Computed values

formula; space group; system; theory; unit-cell parameter a [Å]; lattice constant c [Å]; ρ_calc [g/cm³]; mean nearest-neighbour (NN) spacing [Å]; minimum distance from Si to its nearest neighbors [Å]; distance from Si to its farthest first-shell neighbor [Å]
Si3C2Sn; I-4m2; at 20 GPa; PBE; 2.927; 18.63; 4.724; 2.000; 1.823; 1.829